Ba2SnPbO6 [I4/m] was studied in SevenNet-l3i5 (machine-learned potential) (remark: doubtful: the cell and its end members may not have kept one structure), where its energy of mixing from BaPbO3 and BaSnO3 in the I4/mcm structure equals 12.99 meV/atom.